Simulation summary

Calculations on RbCu4Br5 (space group F-43m) with HSEsol yield a total magnetic moment per atom of 0.00 Bohr magnetons per atom.